| Crystal | System | Method | Remark | Lower limit of log10 of the uptake rate on TiN(100) over that on SiO2 (150 °C) | Lower limit of log10 of the uptake rate on TiN(100) over that on SiO2 (250 °C) | Lower limit of log10 of the uptake rate on TiN(100) over that on SiO2 (350 °C) | Upper limit of log10 of the uptake rate on TiN(100) over that on SiO2 (150 °C) | Upper limit of log10 of the uptake rate on TiN(100) over that on SiO2 (250 °C) | Upper limit of log10 of the uptake rate on TiN(100) over that on SiO2 (350 °C) |
|---|---|---|---|---|---|---|---|---|---|
| TiN(100) (bare) versus OH-terminated a-SiO2 at 4.1 per nm² | initial uptake of (benzene)(1,3-cyclohexadiene)ruthenium after the inhibitor bis(dimethylamino)dimethylsilane (100 Pa; a full layer wherever it stays), at 10 Pa precursor | transition-state theory on r2SCAN+rVV10 (no better than guessing on published processes) | this method missed its lab check on sticking probabilities; first steps on ideal surfaces, not a film's selectivity; one patch of a glass that a learned potential made; the limits are for a further step that takes 1 s or no time; the slab has a lower form; this approach missed its lab check on selectivity; uptake on SiO2 is rough; uptake on TiN(100) is rough | 6.1 | 5.0 | 17.7 | 10.6 | 11.3 | 25.3 |